Compound & Symmetry & Case & Theory & Remark & Result \\
\hline
AlOs & Pm-3m, cubic & Rh diffusion via vacancies, Os-site substitutional–vacancy pair, vacancy also on the Os site & PBEsol on r2SCAN geometries & not checked against measurements & vacancy–solute binding energy, positive for attraction 0.12 eV \\
the reaction (Cp)* → cyclo[CCHCHCHCH]* + H* on Al-terminated D023-ZrAl3(110) & - & - & optB88-vdW//rev-vdW-DF2 & the same calculation in rev-vdW-DF2 missed its lab check & forward activation barrier from the adsorbed reactant 1.32 eV \\
elimination of one N(CH$_{3}$)$_{2}$ ligand from surface-bound Al(N(CH$_{3}$)$_{2}$)2(cyclopentadienyl), leaving Al(N(CH$_{3}$)$_{2}$)(cyclopentadienyl)* and N(CH$_{3}$)$_{2}$* on the Al-terminated (100) face of NiAl & - & - & optB88-vdW//rev-vdW-DF2 & this method puts whole depositions too far uphill; an adsorbate's ring lies on the surface, and has nearly left its metal & reaction energy for separately adsorbed reactants and products -0.13 eV \\
diamond cubic Si & - & N–Sn complex (N$_{i}$–Sn$_{Si}$), net spin moment: 1 μB for charge 0, 0 μB for charge -1, metastable defect configuration for charge 0 & HISS & such values missed their lab check & vertical photoionization energy for electron emission from charge state -1 0.35 eV; vertical emission energy for radiative hole capture at charge state -1 1.07 eV \\
bare Ta(110) surface & - & ordered monolayer of the sulfonic acid C18H38O3S (R-SO3H → RSO3* + ½ H2, R = octadecyl), packing density 3.72 molecules/nm², 2 per supercell & rev-vdW-DF2 & - & n(gauche) for the tail bonds 0 per cell; mean number of surface anchoring bonds 2.5 per molecule; average O–Ta bond length (molecule–surface) 2.20 Å \\
amorphous InGaZnO_x (In/Ga/Zn molar ratio 2/3/1) & - & In atom (bonded to 5 O; 3.86 Å from the defect) at an O vacancy holding one H (charge +1; as H on metal; the missing O was bonded to 2 In, 1 Ga and 1 Zn; nearest metals Ga at 2.1 Å, In at 2.2 Å, Zn at 2.3 Å, In at 2.9 Å and Ga at 3.5 Å) & HSE06 on r2SCAN geometries & such values missed their lab check, which had only other elements; a learned potential made the glass & C_Q (e²qQ/h) of ¹¹⁵In 178 MHz \\
gas-phase reaction Ti(CH$_{3}$O)F$_{3}$ + CH$_{3}$OH → Ti(CH$_{3}$O)$_{2}$F$_{2}$ + HF & - & - & PW6B95-D3(BJ)//ωB97X-D3(BJ) & the same calculation in ωB97M-V missed its lab check on transition metals' reaction enthalpies & 298 K reaction enthalpy 29.6 kJ/mol \\
α-cristobalite SiO2(101) with 4.9 single silanols per nm² & - & band of the Si-O stretch of OH bonded to Si (one mode per cell) at the reacting site after the step O-SiMe3* + MgCp2 → O-Mg(C5H5)* + Si(C5H5)Me3 (earlier: SiMe3(NMe2) binds at O-H and loses NMe2 as HNMe2), 1.6 nm² cell & rev-vdW-DF2 & the product may have lower forms & mean bond length ⟨r⟩ of the stretching bonds 1.643 Å \\
fcc Rh Σ9 (114)[1-10] symmetrical tilt grain boundary containing N & - & interstitial, 0.82 solute atoms/nm² & r2SCAN + Landauer transport & this method missed its lab check on pure metals' clean boundaries; may not be converged & solute-induced increase in specific grain boundary resistance 0.050 fΩ m²; RA product 0.460 fΩ m²; mean probability of electron backscattering at the interface 52.2 %; Landauer conductance per unit area 1.135 ×10¹⁵ S/m² \\
Ag & Fm-3m & in shear on (110) along [001], other stresses relaxed & RPBE & the same calculation in r2SCAN missed its lab check; in r2SCAN an instability sets in before the peak & theoretical shear strength at the first true-stress peak 5.65 GPa \\
atomic H adsorbed on Si-terminated Mo3Si(110) precovered with 17.7 Mo per nm² & - & 1.35 nm² cell & optB88-vdW//rev-vdW-DF2 & the same calculation in rev-vdW-DF2 missed its lab check on clean surfaces & formation energy relative to H$_{2}$(g) -1.01 eV; ΔΔE_ads vs. clean surface (positive = weaker binding) -0.99 eV \\
rearranged form of fluorinated α-Al2O3(1-102), with terminal F and bridging F, after adsorbing 3.3 HF per nm² & - & periodic surface cell, 1.22 nm² in area & RPBE//r2SCAN+rVV10 & a rebuilt layer, which a real surface needn't reach & vacuum level offset between the modified and unmodified surfaces (modified minus unmodified), referenced to the bulk-like region of the slab 0.76 eV \\
(0001) surface of ruthenium with every fcc hollow occupied by one hydrogen atom & - & surface Ru atom (bonded to 3 H and 9 Ru, and to Al of the adsorbate; 0.1 Å above the adsorbate-free surface's top heavy atom) beside intact adsorbed Al(NMe2)3, coverage 0.99 × 10¹⁴ cm⁻² & r2SCAN+rVV10 & a bond of the surface opens & distance from Ru to its nearest bonded H neighbour 1.69 Å; maximum bond distance r$_{max}$(Ru–H) 1.80 Å; d$_{min}$(Ru–Ru) 2.67 Å; d$_{max}$(Ru–Ru) 2.75 Å; length of the Ru-Al bond to the adsorbed species 2.63 Å \\
TaI$_{5}$ + Al(N(CH$_{3}$)$_{2}$)3 → Ta(N(CH$_{3}$)$_{2}$)I4 + Al(N(CH$_{3}$)$_{2}$)2I (ligand exchange, gas phase) & - & - & transition-state theory with Eckart tunneling on ωB97M-V//ωB97X-D3(BJ) & not checked against measurements; in ωB97M-V at 300 °C it's limited by collisions, so only an upper bound; one step's saddle wasn't found in DFT; overstated, as the saddle lies below the reactants & log10 P$_{rxn}$ (per collision, T = 100 °C, high-pressure limit) 0.0; log10 P$_{rxn}$ (per collision, T = 200 °C, high-pressure limit) 0.0; log10 P$_{rxn}$ (per collision, T = 300 °C, high-pressure limit) -0.1; log10 P$_{rxn}$ (per collision, T = 400 °C, high-pressure limit) -0.5 \\
interstitial Zn near the interface of amorphous SiO2 on amorphous InGaZnO4 (model 2) & - & 3.9 Å into the amorphous SiO2 from interface 2, bonded to 3 O at charge +2, unbonded at charge 0 & r2SCAN meta-GGA & one site in one model; a lower electronic state wasn't relaxed; not converged with the cell's size; its depth differs with its charge; the same calculation in HSE06 missed its lab check & spacing of the (q/q−1) and (q+1/q) charge transition levels, U_eff = ε(q/q−1) − ε(q+1/q), at q = +1 -0.55 eV \\
3C-GaP & - & Li-for-Ga substitution, charge -1, spin 1/2, about C3v symmetry, nucleus: Ga with 4 P at 2.31 to 2.38 Å, 4.6 Å from the atom with the most spin, mean of 6 alike & DD-PBE0 on HSE06 geometries & the isotropic part lacks core polarization & isotropic hyperfine parameter a(⁶⁹Ga) -7.64 MHz; b(⁶⁹Ga) (axial hf term, A∥ = a + 2b) -0.22 MHz \\